Simulation summary

tetragonal CuInSiTe4 (I-4) / MS0 / electron effective mass: 0.23 m_e
rhombohedral Al4C3, +1.5% biaxial strain in the (11-20) plane, other dimensions held / GGA-PBEsol / energy relative to the unstrained cell: 6.051 meV/atom / mean in-plane stress, positive in tension: 5.689 GPa
tetragonal Ag2CuSn (P4/mmm) / r²SCAN / resistivity times mean free path, ρλ (in the basal plane): 9.043 10⁻¹⁶ Ω m² / resistivity times mean free path, ρλ (along c): 9.395 10⁻¹⁶ Ω m²
trigonal ZnVF6 (P312) / r²SCAN (remark: doubtful: the run may have ended in a false, metastable or unconverged electronic or spin state) / lowest optical phonon at the zone centre (negative if imaginary): -1003 cm⁻¹